Computed values

orthorhombic HfZr₂Fe₆Al₃ in Immm, #71 by OFR2 → density of states within about 0.4 eV of the Fermi level 0.980 states/eV per atom, spin polarisation near the Fermi level -56.24 %, largest spin moment on one atom 0.530 μB
MoNi₂Zn, (110)-oriented film, approximately 7 Å thick, with W on the outermost Mo sites by vdW-DF-cx → work function 4.68 eV
orthorhombic Ta₃GaC in Cmcm, #63, molybdenum substituting for tantalum (MoTa) (15-fold site), site fraction 1/18 by SevenNet-0 (machine-learned potential) → substitution energy 0.41 eV
ZrTa4C5 in I4/mmm, Ti substituting for Ta (site 2 of 2), 1 in 20 by r2SCAN+SOC → density of states within about 0.4 eV of the Fermi level 0.287 states/eV per atom